When CrBaF₆ (#166) (biaxial ε_∥ = -1%, (0001) plane) is calculated with PBEsol, the net magnetic moment μ is 0.25 μB/atom.